{"formula": "pristine palladium (111) substrate", "case": "surface Pd atom (bonded to 9 Pd, and to Hf of the adsorbate; level with the adsorbate-free surface's top heavy atom; one of 3 alike) beside intact adsorbed HfCl4, surface coverage 0.95 nm⁻²", "xc": "r²SCAN+rVV10", "d_min(Pd–Pd) [Å]": 2.74, "maximum Pd–Pd bond length [Å]": 2.77, "d(Pd–Hf_ads) [Å]": 2.78}